{"formula": "monoclinic HfO2", "sg": "P2_1/c", "case": "Sn-on-Hf substitution complexed with a Sc-on-Hf substitution (Sn_Hf–Sc_Hf), charge -1", "xc": "r2SCAN", "Bader effective charge of an individual O atom at a distance of 3.2 Å from the defect center [e]": -1.30, "O Bader charge (mean of 3 atoms, 3.9 Å from defect centre) [e]": -1.31, "Bader effective charge of an individual O atom at a distance of 4.1 Å from the defect center [e]": -1.35}